[DFT (r2SCAN)] β-Si3N4 [P63/m], Pb on Si's site, charge -2, atom: N with 2 Si at 1.62 Å, 1.8 Å from the defect: ground-state Bader charge of N = -2.20 e, Δq_Bader(N) relative to the pristine bulk = 0.11 e
[DFT (r2SCAN)] AlN (aluminum nitride), Ag_Al defect, charge state -2: q_Bader(N) averaged over 4 atoms 2.2 Å from the defect center = -2.24 e, q_Bader(Al) averaged over 3 atoms 3.0 Å from the defect center = 2.40 e, q_Bader(Al) averaged over 6 atoms 3.1 Å from the defect center = 2.40 e, q_Bader(Al) averaged over 2 atoms 3.2 Å from the defect center = 2.40 e
[r2SCAN on r2SCAN+rVV10 geometries] α-cristobalite SiO2(101) with 4.9 single silanols per nm², N atom (in a molecule with no bond to the surface; bonded to 2 C and Si; accepting an H bond from O) of intact adsorbed SiH3(NiPr2), coverage 0.61 per nm²: Bader charge on N in the ground state = -1.50 e, atoms-in-molecules (AIM) charge on N with the core vacancy present and its charge counted = -1.32 e, adsorbate's uptake of Bader electrons in response to core ionisation (overstates the charge transfer) = 0.09